Computed values

r2SCAN+rVV10 run on amorphous SiO2 surface with an OH density of 4.1 nm⁻², reaction O-SiPh(OMe)2* + H2O → O-SiPh(OH)(OMe)* + MeOH (co-reactant's ligand exchange; following O-H* + SiPh(OMe)3 → O-SiPh(OMe)2* + MeOH; the grafted Si is bonded to one O of the surface), cell cross-section 1.45 nm² parallel to the surface (remark: one patch of a glass that a learned potential made) finished: ΔZPE‡ (transition state minus adsorbed state) = -0.09 eV, ZPE correction to the transition state energy, referenced to the separated reactants = 0.03 eV, zero-point vibrational contribution to ΔE_ads in the pre-reaction state = 0.12 eV, ZPE contribution to the overall reaction energy, with reactants and products both at infinite separation = 0.05 eV